GGA-PBE predicts that pyrochlore Hf2La2O7 has a mean atomic volume of 14.4 Å^3/atom.